First-principles data

At the DFT-PBE level, a (010)-oriented surface of SnSiO4 (Cmmm, No. 65) (6.4 Å slab) shows a calculated direct band gap of 1.727 eV.
According to PET-OMat-S+D3(BJ) (machine-learned potential), Cd substituting for Sb in SbBr3 (R-3) (1 in 8) has a substitution energy E_sub of -0.28 eV.
At the PBEsol+D3 level, a substitutional germanium impurity at the arsenic site (site 2 of 3) in Ga4NAs3 (Cm, No. 8) (8.33% Ge substitution) shows a density of states N(E) averaged over approximately EF ± 0.4 eV of 0.132 states/eV per atom.
At the rSCAN level, Co substituting for Ni in NiTeSe (P3m1) (1 in 9) shows a density of states N(E) averaged over approximately EF ± 0.4 eV of 0.433 states/eV per atom.
According to DFT-PBEsol, a substitutional indium impurity at the silicon site (site 2 of 3) in Ge11Si3 (Cm, No. 8) (substitution level 1/9) (remark: doubtful: it includes the strain energy of another functional's geometry) has a substitution energy E_sub of 0.52 eV.
According to DFT (LDA), the (010) surface of Pt3TeSSe4 (Cm) (7.6 Å film) has a density of states N(E) averaged over approximately EF ± 0.2 eV of 0.520 states/eV per atom.
At the DFT-PBEsol level, a (11-20)-oriented surface of TiTaSi2 (P-6m2, No. 187) (7.3 Å slab) shows a γ_surf of 2.15 J m-2.
According to DFT (LDA), a substitutional tellurium impurity at the arsenic site (site 3 of 3) in In3Al4P4As3 (Cm, No. 8) (substitution level 1/9) (remark: doubtful) has a total spin magnetic moment of the cell of 0.000 Bohr magnetons and a maximum local spin moment of 0.000 Bohr magnetons.
According to LAK, a substitutional iodine impurity at the tellurium site in WSeTe (P63mc, No. 186) (substitution level 1/8) (remark: doubtful: it includes the strain energy of another functional's geometry) has a substitution energy E_sub of 1.50 eV.
According to MACE-MPA-0 (machine-learned potential), TaNb2Sb (Ama2, No. 40) has a transverse acoustic velocity vT in polycrystalline form of 2.862 km s⁻¹ and a Debye temperature (elastic) of 359.4 K.
At the DFT-PBE level, a substitutional nitrogen impurity at the selenium site (next to 3 Mo) in WMoSe4 (P-6m2, No. 187) (substitution level 1/16) (remark: doubtful: the moment doesn't fit the electron count, so bands are partly filled on this k-mesh) shows a total spin magnetic moment of the cell of 0.561 Bohr magnetons and a maximum local spin moment of 0.135 Bohr magnetons.
According to DFT-PBEsol, a (11-20)-oriented surface of Cd2ZnSeTe2 (P3m1, No. 156) (4.4 Å slab) has a γ_surf of 0.25 J m-2.